Simulation summary

compound & symmetry & system & method & remark & result \\
\hline
bixbyite In$_2$O$_3$ & - & Mg-on-In substitution complexed with a W-on-In substitution, Q = +2 e, one In site with CN = 6, d(In–O) = 2.18 Å, the other with CN = 6, d(In–O) = 2.13–2.23 Å & DFT (r2SCAN) & - & Bader charge of O (one atom 1.3 Å from the defect's centre) -1.28 e; Bader charge of O (one atom 1.4 Å from the defect's centre) -1.17 e; Bader charge of O (one atom 2.5 Å from the defect's centre) -1.33 e; Bader charge of O (one atom 2.7 Å from the defect's centre, the lower in value of 2 sorts there) -1.32 e; Bader charge of O (one atom 2.7 Å from the defect's centre, the higher in value of 2 sorts there) -1.19 e; Bader charge of O (one atom 2.8 Å from the defect's centre) -1.26 e \\
hexagonal La$_2$O$_3$ & - & Ge-on-La substitution complexed with a missing La atom, defect charge of -2 & DFT (r2SCAN) & - & Bader charge of O (mean over 2 atoms 3.6 Å from the defect's centre) -1.41 e; Bader charge of O (mean over 2 atoms 4.3 Å from the defect's centre) -1.40 e; Bader charge of O (one atom 4.6 Å from the defect's centre) -1.42 e; Bader charge of O (one atom 4.9 Å from the defect's centre) -1.37 e; Bader charge of O (one atom 5.2 Å from the defect's centre) -1.41 e; Bader charge of La (one atom 5.9 Å from the defect's centre) 2.07 e \\
cubic Sc$_2$O$_3$ & - & F-on-O substitution complexed with a Zr-on-Sc substitution, Sc site (6 × O, 2.08–2.16 Å), q = 0 & DFT (r2SCAN) & - & Bader charge of O (mean over 2 atoms 3.1 Å from the defect's centre) -1.38 e; Bader charge of O (one atom 3.3 Å from the defect's centre) -1.38 e; Bader charge of O (one atom 3.4 Å from the defect's centre) -1.39 e; Bader charge of O (one atom 3.5 Å from the defect's centre) -1.38 e; Bader charge of O (one atom 4.2 Å from the defect's centre) -1.38 e; Bader charge of Sc (one atom 4.2 Å from the defect's centre) 1.97 e \\
α-cristobalite SiO2(101) with 4.9 single silanols per nm² & - & O atom (in C4H12NO3Si; bonded to O and Si) of the adsorbed product of the step O-SiMe2(NMe2)* + O3 → O-SiMe(NMe2)(OOOMe)* (earlier: SiMe2(NMe2)2 binds at O-H and loses NMe2 as HNMe2), coverage 0.61 per nm² & r2SCAN on r2SCAN+rVV10 geometries & the product may have lower forms; less sure, as electrons probably drifted into a level that the hole pulls down & Bader charge of O (with the core hole, counting its charge) -0.52 e; adsorbate's gain of Bader electrons with the core hole (which overstates the charge transfer) 0.09 \\
wurtzite ZnO & - & Ag-on-Zn substitution complexed with a missing Zn atom, charge -1, atom: O with 2 Zn at 1.90 Å and 1 Ag at 1.93 Å, 1.9 Å from the defect & DFT (r2SCAN) & - & Bader charge of O (ground state) -1.04 e \\
clean (110) surface of GaAs & - & O atom (bonded to O, and to 2 Ga of the surface) of intact adsorbed O2, θ = 0.74 nm⁻² & r2SCAN on r2SCAN+rVV10 geometries & a bond of the surface opens; less sure, as electrons probably drifted into a level that the hole pulls down & Bader charge of O (with the core hole, counting its charge) -0.52 e; adsorbate's gain of Bader electrons with the core hole (which overstates the charge transfer) 0.68 \\
monoclinic HfO$_2$ & P2$_1$/c, No. 14 & Al-on-Hf substitution complexed with a S-on-O substitution, O site (4 × Hf, 2.14–2.25 Å), q = -1 & DFT (r2SCAN) & - & Bader charge of O (one atom 3.8 Å from the defect's centre) -1.36 e; Bader charge of O (one atom 4.0 Å from the defect's centre) -1.36 e; Bader charge of Hf (one atom 4.1 Å from the defect's centre) 2.63 e; Bader charge of O (one atom 5.2 Å from the defect's centre) -1.29 e \\
hydroxylated monoclinic ZrO2(-111), with 4.5 bridging OH per nm² & - & O atom (bonded to C; accepting an H bond from O) of intact adsorbed RuCpEt(CO)2, coverage 0.75 per nm² & r2SCAN on r2SCAN+rVV10 geometries & - & Bader charge of O (ground state) -1.19 e; Bader charge of O (with the core hole, counting its charge) -0.73 e; adsorbate's gain of Bader electrons with the core hole (which overstates the charge transfer) 0.09 \\
hydroxylated anatase TiO2(001), with 4.7 terminal OH per nm² & - & O atom (in CH3O3S; bonded to S) of the adsorbed product of the step OH* + MeSO3H → O3SMe* + H2O, coverage 0.78 per nm² & r2SCAN on r2SCAN+rVV10 geometries & the real surface's full reconstruction is left out; the product may have lower forms & Bader charge of O (ground state) -1.30 e; Bader charge of O (with the core hole, counting its charge) -0.72 e; adsorbate's gain of Bader electrons with the core hole (which overstates the charge transfer) 0.18 \\
monoclinic Ga$_2$O$_3$ & - & Li-on-Ga substitution complexed with the H interstitial, charge -1, on the Ga site with 4 O at 1.84 to 1.87 Å, atom: O with 1 H at 0.97 Å, 2 Ga at 1.99 Å and 1 Li at 2.05 Å, 1.0 Å from the defect & DFT (r2SCAN) & - & Bader charge of O (ground state) -1.32 e; change in the Bader charge of O (from the perfect crystal) -0.02 e \\
bare Al(111) & - & O atom (bonded to 3 Al of the surface) of reacted W(CO)6 (split into C6O5W (on Al) and O (on Al)), coverage 0.91 per nm² & r2SCAN on r2SCAN+rVV10 geometries & other products may be lower & Bader charge of O (ground state) -1.75 e; Bader charge of O (with the core hole, counting its charge) -1.06 e; adsorbate's gain of Bader electrons with the core hole (which overstates the charge transfer) 0.37 \\
HfSiO$_4$ & I4$_1$/amd, No. 141 & missing O atom complexed with a missing O atom, defect charge of +2 & DFT (r2SCAN) & the vacancy's electrons may be shared out unevenly & Bader charge of O (mean over 4 atoms 4.0 Å from the defect's centre) -1.48 e; Bader charge of O (mean over 2 atoms 5.4 Å from the defect's centre) -1.44 e \\
hydroxylated α-Al$_2$O$_3$(0001) surface with 15.3 bridging OH groups per nm² & - & O atom (in C4FeO4; bonded to C; 3.8 Å above the adsorbate-free surface's top heavy atom; one of 2 alike) of the adsorbed product of the step Fe(CO)5 → Fe(CO)4* + CO, θ = 0.73 nm⁻² & r2SCAN on r2SCAN+rVV10 geometries & the product may have lower forms; less sure, as electrons probably drifted into a level that the hole pulls down & Bader charge of O (with the core hole, counting its charge) -0.68 e; adsorbate's gain of Bader electrons with the core hole (which overstates the charge transfer) 0.15 \\
added oxygen atom in amorphous Ru$_{80}$P$_{20}$ & - & in one cell, at the highest saddle of the easiest endless path, with nearby atoms Ru 1.99, Ru 2.02, Ru 2.03, Ru 2.20, Ru 2.32 Å away & DFT (r2SCAN) & a learned potential made the glass & Bader charge of O -0.97 e; rough partial volume of O 8.2 Å³; largest displacement of a host atom (one of Ru) 0.94 Å \\
fluorinated rutile SnO$_2$(110) surface (4.7 terminal F/nm², 4.7 bridging F/nm²) & - & O atom (in Cl2MoO2; bonded to Mo) of reacted MoO2Cl2 (turned into Cl2FMoO2 (with F from the slab, on F and Sn)), θ = 0.78 nm⁻² & r2SCAN on r2SCAN+rVV10 geometries & other products may be lower & Bader charge of O (ground state) -0.67 e; Bader charge of O (with the core hole, counting its charge) -0.45 e; adsorbate's gain of Bader electrons with the core hole (which overstates the charge transfer) 0.24 \\
a-InGaZnO$_4$ functionalized with OH at 6.9 groups/nm² & - & O atom (in C6H15O3Ti; bonded to C and Ti, and to Ga of the surface) of the adsorbed product of the step O-Ti(OiPr)3* + H2O → O-Ti(OH)(OiPr)2* + iPrOH (earlier: Ti(OiPr)4 binds at O-H and loses OiPr as iPrOH), θ = 0.86 nm⁻² & r2SCAN on r2SCAN+rVV10 geometries & one small patch, and a learned potential made the glass; the surface is metastable, as it has a lower form; the product may have lower forms & Bader charge of O (ground state) -1.22 e; Bader charge of O (with the core hole, counting its charge) -0.73 e; adsorbate's gain of Bader electrons with the core hole (which overstates the charge transfer) 0.24 \\